{"formula": "amorphous InGaZnO4", "case": "Zn atom (bonded to 4 O; 3.66 Å from the defect) at an O vacancy holding one H (charge +1; as H on metal; the missing O was bonded to 2 Ga and 2 Zn; nearest metals Zn at 1.7 Å, Ga at 1.7 Å, Ga at 2.3 Å, Zn at 2.6 Å and Zn at 3.6 Å)", "xc": "HSE06 on r2SCAN geometries", "remark": "such values missed their lab check; a learned potential made the glass", "nuclear quadrupole coupling constant C_Q of ⁶⁷Zn [MHz]": 20.8}
{"formula": "reaction SiH(SiH3)(OH)-SiH3 + F⁻ (Si-Si cleavage, aqueous, Si cluster model)", "case": "3 additional explicit water molecules, 1 M etchant, associative mechanism", "xc": "ωB97M-V/C-PCM//B3LYP-D4", "remark": "this method missed its lab check; in ωB97M-V/SMD it lies below a neighboring minimum, so is no barrier from that side", "G(TS3, H transfer) − G(isolated reactants) at 25 °C [kJ/mol]": 39.6}
{"formula": "reaction Al(CH3)* → Al* + CH3* on Al/Sc-terminated Al3Sc(111) precovered with 9.5 C per nm²", "case": "cell cross-section 1.16 nm^2", "xc": "harmonic transition-state theory on optB88-vdW//rev-vdW-DF2", "remark": "the same calculation in rev-vdW-DF2 missed its lab check on clean surfaces' barriers; the surface itself rearranges; the layer rearranges into a higher form than its reference, and a lower one may exist; the layer has a lower arrangement that the search missed; the barrier may be far too high, as the path may not begin at the reactant's lowest pose; may include a further rebuilding of the surface", "lg(k_fwd/s⁻¹) at 200 °C": 0.1, "lg(k_fwd/s⁻¹) at 300 °C": 2.4, "lg(k_fwd/s⁻¹) at 400 °C": 4.0}
{"formula": "COOH* decomposition to CO2* + H* on the Si termination of C49-TiSi2(021) in the a < c < b cell setting", "xc": "r2SCAN+rVV10//rev-vdW-DF2", "remark": "the same calculation in rev-vdW-DF2 missed its lab check", "activation energy (Ea) relative to the adsorbed reactant state [eV]": 0.83}
{"formula": "Mo at the Σ11 [1-10] symmetric tilt grain boundary with (113) boundary plane in fcc Ir", "case": "substitutional at Ir site, 2.72 solute atoms/nm²", "xc": "PBEsol + Landauer transport", "remark": "the same calculation in r2SCAN missed its lab check on pure metals' clean boundaries; the solute hardly binds there; the solute's site lies off the boundary plane; may not be converged", "RA_doped − RA_clean [fΩ m²]": 0.11, "RA product [fΩ m²]": 0.388, "average probability of electron reflection [%]": 44.3, "Landauer conductance divided by cross-sectional area [×10¹⁵ S/m²]": 1.141}
{"formula": "HF2⁻-mediated Si–N bond breaking in the Si(NH2)2F-NHSiH3 cluster model of silicon nitride in water", "case": "6 additional explicit water molecules, 1 M etchant, associative mechanism", "xc": "r2SCAN-D4/SMD//B3LYP-D4", "remark": "this method missed its lab check; the change with temperature is unreliable; probably overstates the barrier, as another protonated group would leave first; ωB97M-V's Si-N barriers are far below those from measured etch rates", "common logarithm of the transition-state theory (TST) rate per bond per second in 1 molar etchant at 80 °C": 5.8}
{"formula": "beta-ZrF4 (-111)", "case": "reaction Zr* + F* + Si(CH3)3(OCH3)(g) → Zr(OCH3)* + SiF(CH3)3(g) at a top Zr atom (originally bonded to 6 F), 1.80 nm^2 surface supercell", "xc": "r2SCAN+rVV10", "remark": "not checked against measurements", "energy of reaction for ligand uptake [eV]": -0.45}
{"formula": "2H-MoS2 (P63/mmc) substitutionally doped with phosphorus to 7.7×10²⁰ cm⁻³ (2.08% of the sulfur sites)", "case": "ordered uncharged dopants in a bulk layered crystal, r2SCAN+rVV10-optimized lattice of the undoped material, spin-orbit effects ignored", "xc": "r2SCAN on r2SCAN+rVV10 geometries", "remark": "the same calculation in HSE06 missed its lab check", "optical m* (undoped host, RBA, same hole density p) [m_0]": 0.858, "unscreened plasma energy of the undoped host in the rigid-band approximation at the same hole concentration [eV]": 1.11}
{"formula": "Si-for-Zr substitution at the (010)-plane 180° ferroelectric domain wall in o-phase (Pca2_1) ZrO2", "case": "defect of charge 0 at (0, 0, 0) in paraelectric parent coordinates, one per 54 Å² of Pbca-like wall, tetragonal pattern inverted, polar layers unshifted, oxygen traversing the cation plane as the wall advances", "xc": "PBEsol on r2SCAN+rVV10 geometries", "remark": "not checked against measurements", "domain-wall step barrier through the defect, easier direction [eV]": 0.271, "domain-wall step barrier through the defect, harder direction [eV]": 0.668, "overall activation energy for the domain wall to cross the defect, easier direction [eV]": 1.088, "Ea for domain-wall motion past the defect (overall, hard direction) [eV]": 1.101, "ΔE‡ for motion of the undefected domain wall, same area of wall [eV]": 0.650}
{"formula": "low-k organosilicate glass (SiCOH) with a 2:3 CH3:Si ratio (Si27C18O45H54 supercell)", "case": "reaction Si-CH3 + HBr → Si-Br + CH4 of one molecule with one Si-CH3 bond, a single typical 1.83 Å bond between the attacked Si (bound to 3 O, 1 C) and the leaving C (bound to 3 H, 1 Si, angles to the bond 109°, 110°, 113°)", "xc": "rev-vdW-DF2 on r2SCAN+rVV10 geometries", "remark": "barely checked against measurements; the glass is a bond-switching model; other bonds change too; probably about 0.2 eV too low, to judge by coupled cluster on molecules", "transition-state energy relative to the gas-phase molecule and pristine glass [eV]": 1.57, "ΔE‡ relative to the molecule's lowest minimum beside the bond [eV]": 1.97}
{"formula": "[Sn(C2H8NO)(OH)(H2O)3]²⁺(aq)", "case": "roughly square pyramidal, singlet, ligand bound by 1 alcohol OH, protonated at amine N and coordinated alcohol O; ligand, in any protonation state: ethanolamine", "xc": "ωB97M-V/SMD//B3LYP-D4 with no outer waters", "IAO partial charge of Sn [e]": 1.16, "intrinsic atomic orbital charge on the ethanolamine ligand [e]": 0.99, "average IAO charge per water ligand [e]": 0.12, "IAO charge on the hydroxide ligand [e]": -0.52, "maximum hydrogen IAO charge [e]": 0.433}
{"formula": "gas-phase reaction SiH3(OSiH3) → SiH2(OSiH3) + H", "xc": "a collision-limit estimate on CCSD(T)//PBE0-D3(BJ)", "remark": "not checked against measurements", "log₁₀ of the upper-bound high-pressure-limit rate coefficient in s⁻¹ at 200 °C": -25.7, "log₁₀ of the upper-bound high-pressure-limit rate coefficient in s⁻¹ at 300 °C": -18.1, "log₁₀ of the upper-bound high-pressure-limit rate coefficient in s⁻¹ at 400 °C": -12.8}
{"formula": "CaAg2", "sg": "Imma", "case": "relaxed using the r2SCAN functional, a the shortest axis and c the longest", "xc": "LAK + Boltzmann transport with a constant relaxation time", "remark": "the same calculation in r2SCAN missed its lab check on Hall coefficients for a constant mean free path", "ordinary RH at 295 K (H ∥ a, low-field limit, negative if electron-like) [×10⁻¹⁰ m³/C]": -4.71, "low-field Hall coefficient R0 for H ∥ b at T = 295 K [×10⁻¹⁰ m³/C]": -2.12, "weak-field ordinary Hall constant at 295 K for a c-axis field (positive if hole-like) [×10⁻¹⁰ m³/C]": -1.90, "direction-averaged initial slope dρ_H/dB of the ordinary Hall resistivity at 295 K (negative if electron-like) [×10⁻¹⁰ m³/C]": -2.91}
{"formula": "3C-SiC (F-43m) with B on 3.7% of the C sites (1.8×10²¹ cm⁻³)", "case": "periodic array of neutral dopants, at the undoped r2SCAN lattice, no spin-orbit coupling", "xc": "TASK on r2SCAN geometries", "remark": "not checked against measurements; its carriers are neither clearly free nor bound; the valence band edge is ill-defined", "calculated mean energy of the in-gap dopant band (minority spin, VBM = 0) [eV]": 0.26, "calculated minimum energy E_min of the impurity-derived minority-spin gap states (vs. VBM) [eV]": -0.17, "calculated top of the minority-spin in-gap impurity band relative to the VBM [eV]": 0.57, "minority-spin in-gap impurity band filling [%]": 55, "projection of the spin-down (minority) in-gap impurity band onto the B atom [%]": 20, "contribution of the atoms neighboring B to the minority-spin in-gap impurity band [%]": 20}
{"formula": "carbon adatom layer on the aluminum-terminated Al3Ti(110) surface", "case": "cell cross-section 1.4 nm^2", "xc": "RPBE//rev-vdW-DF2", "remark": "not checked against measurements; the surface itself rearranges; lies above a mixture of thinner and denser layers in rev-vdW-DF2", "E_f per adsorbate at 2.1 nm⁻² (average, referenced to CH4(g) and H2(g)) [eV]": 2.51, "E_f per adsorbate at 4.3 nm⁻² (average, referenced to CH4(g) and H2(g)) [eV]": 2.29}
{"formula": "gas-phase reaction MoF5 + NH3 → MoF4(NH2) + HF", "xc": "PBE0-D3(BJ)", "remark": "not checked against measurements; the reactants first form a complex; the barrier from the reactants' complex may be much higher", "apparent enthalpy barrier of the single step at 298 K, relative to infinitely separated reactants [kJ/mol]": -8.1, "Eyring activation entropy of one step at 298 K and 1 bar, with separated reactants as reference [J/(mol K)]": -163}
{"formula": "fluorinated monoclinic HfO2(001), with 7.6 bridging F per nm²", "case": "recoil ejection of HfF from the surface, kick along the outward normal to the group HfF as a whole with ligands that it shared with its neighbours, which has 4 Hf-O, 1 Hf-F and 1 F-Hf bonds to the surface and whose Hf lies 1.13 Å below the highest atom, 1.06 nm² cell at 0 K", "xc": "RPBE on r2SCAN geometries", "remark": "not checked against measurements", "unrelaxed binding energy of HfF (cost of removal as a neutral unit, all atoms fixed) [eV]": 18.03}
{"formula": "bare (0001)-oriented ruthenium surface", "case": "Cl atom (bonded to 3 Ru of the surface; one of 3 alike) of reacted GeCl4 (split into ClGe (on Ru) and 3 × Cl (on Ru)), θ = 0.99 nm⁻²", "xc": "RPBE ΔSCF on r2SCAN+rVV10 geometries", "remark": "its lab check passed, but had no case like this; other products may be lower", "chlorine 2p3/2 electron binding energy below the Fermi level after calibration against a single experimental peak [eV]": 198.87}
{"formula": "one N atom replacing one O atom in amorphous In-Ga-Zn oxide (In:Ga:Zn atomic ratio 5:1:3)", "case": "O site, original bond lengths Zn–O 1.99 Å, In–O 2.08 Å, Zn–O 2.12 Å, In–O 2.19 Å", "xc": "HSE", "remark": "a learned potential made the glass; not checked against measurements, and a related check on crystals missed; a single hole may be bound too weakly; one site in one model; may include the glass's own relaxation", "transition level ε(+/0) measured down from the CBM [eV]": 0.42, "transition level ε(0/-) measured down from the CBM [eV]": 0.59, "transition level ε(+/0) measured from the VBM [eV]": 1.72, "transition level ε(0/-) measured from the VBM [eV]": 1.55}
{"formula": "MoO2Cl2 adsorbed on Mo(111)", "xc": "detailed balance with unit sticking on rev-vdW-DF2", "remark": "this method missed its lab check on binding energies; some starts fell apart, so it may be short-lived", "lg(k_des/s⁻¹) at T = 200 °C": -46.4, "lg(k_des/s⁻¹) at T = 300 °C": -35.1, "lg(k_des/s⁻¹) at T = 400 °C": -27.2}
{"formula": "hydrogenated amorphous SiC with 42 atomic percent hydrogen (simulated as Si40C44H60)", "case": "reaction Si-H + NH3 → Si-NH2 + H2 of one molecule with one Si-H bond, at one 1.49 Å bond picked as typical, with the attacked Si bonded to 1 H, 2 C and 1 Si, and the leaving H to 1 Si", "xc": "r2SCAN+rVV10", "remark": "the glass is a bond-switching model", "calculated zone-center band gap of the bare supercell before adding the molecule [eV]": 2.92, "calculated band gap Eg of the simulation cell (Γ point, pre-reactive complex) [eV]": 2.94, "calculated HOMO–LUMO gap of the transition-state cell at Γ [eV]": 2.92, "calculated product-state energy gap of the cell at the Gamma point [eV]": 2.94}
{"formula": "reaction Cu(cod)* → Cu(cyclo[CCH2CH2CHCHCH2CH2CH])* + H* on Al-terminated θ-CuAl2(001)", "case": "cod: 1,5-cyclooctadiene", "xc": "harmonic transition-state theory on optB88-vdW//rev-vdW-DF2", "remark": "the same calculation in rev-vdW-DF2 missed its lab check on barriers", "lg(k_fwd/s⁻¹) at 200 °C": 3.3, "lg(k_fwd/s⁻¹) at 300 °C": 5.1, "lg(k_fwd/s⁻¹) at 400 °C": 6.4}
{"formula": "rutile SnO2", "sg": "P42/mnm", "case": "Al_i, chemical potentials referenced to the elemental phases", "xc": "r2SCAN with HSE06 band edges", "remark": "a lower state may be missing; an unsure finite-size correction; not checked against measurements", "E_form (EF at midgap) [eV]": -5.14, "defect charge state q (EF at midgap) [e]": 3}
{"formula": "an O dangling bond (backed by three Hf) near the interface of amorphous HfO2 on monolayer WS2", "case": "1.9 Å into the amorphous HfO2 from interface 1, Fermi level at the VBM of monolayer WS2, against H2 molecules", "xc": "HISS", "remark": "one site in one model; not checked against measurements", "formation energy in charge state 0, referenced to the H-passivated site [eV]": 2.90, "formation energy in charge state -1, referenced to the H-passivated site [eV]": 2.41}
{"formula": "SrNi2Sb2", "sg": "I4/mmm", "case": "DFT-r2SCAN optimised crystal structure", "xc": "r2SCAN with spin–orbit coupling", "Fermi velocity averaged over the Fermi surface [×10⁵ m/s]": 6.27}
{"formula": "an isolated pair of neutral N and Al atoms", "case": "lowest electronic state found, spin-unrestricted", "xc": "scalar-relativistic r2SCAN", "net number of unpaired electrons at 0.8 Å": 0.00, "net number of unpaired electrons at 0.9 Å": 0.00, "net number of unpaired electrons at 1 Å": 0.00, "net number of unpaired electrons at 1.5 Å": 2}
{"formula": "clean (100) surface of TiN", "case": "reaction MoCl5 → MoCl5* (between the inhibitors) at a full inhibitor layer of aniline (bound by aniline → C6H6N* + ½ H2; 4.5 per nm²), at a gas pressure of 10 Pa, in a 1.78 nm² simulation cell", "xc": "transition-state theory on rev-vdW-DF2//r2SCAN+rVV10", "remark": "not checked against measurements; from a constrained structure, not a true saddle; its electronic state is in doubt; the adsorbed precursor is ionized, so this holds only at about one per cell; the top may be a constrained point on the way into the layer; with estimated vibrations", "Arrhenius activation energy for reaction from the adsorbed state (400 °C) [eV]": 1.56, "log10[k(400 °C)/s⁻¹] for the adsorbed precursor state reacting": 0.5, "log10 of the site-normalised forward rate (s⁻¹) at 400 °C, reverse step neglected": -6.2}
{"formula": "originally unterminated anatase TiO2(101) in which 0.9 oxygen atoms per nm² have each been exchanged for 2 bromine", "case": "1.16 nm^2 surface supercell", "xc": "RPBE//r2SCAN+rVV10", "modification-induced vacuum level shift, measured against the potential deep inside the slab [eV]": 0.48}
{"formula": "reaction SbCl2(NCO)(g) → SbCl(NCO)(g) + Cl(g)", "xc": "CCSD(T)//ωB97X-D3(BJ)", "remark": "not checked against measurements", "BDE at 0 K [eV]": 3.39}
{"formula": "the gas-phase dissociative ionization e⁻ + GeCl2(NHMe2) → GeCl(NHMe2) + Cl⁺ + 2 e⁻", "xc": "ωB97M-V//ωB97X-D3(BJ)", "remark": "not checked against measurements", "thermochemical onset at 0 K [eV]": 17.19}
{"formula": "AlN:La (8.33 cat%), layered hexagonal structure with the layers fixed flat", "case": "stress-free, Al44La4N48 SQS supercell, one configuration", "xc": "r2SCAN+rVV10", "volume per cation site [Å^3]": 21.25, "c/a axial ratio": 1.287}
{"formula": "amorphous SiO2 with 4.1×10¹⁴ F atoms/cm²", "case": "ligand transfer F* + SiCl4 → Cl* + SiFCl3, which hands Cl to a top Si atom (originally bonded to 3 O and 1 F), 1.45 nm^2 surface supercell", "xc": "rev-vdW-DF2//r2SCAN+rVV10", "remark": "not checked against measurements; one patch of a glass that a learned potential made", "adsorption energy E_ads prior to reaction, with negative values for exothermic adsorption [eV]": -0.45, "E_rxn, isolated reactants to isolated products [eV]": 0.04, "energy change from the separated reactants to the products as adsorbed, desorption not included [eV]": 0.09, "desorption energy (E_des) of the gas-phase product [eV]": -0.05}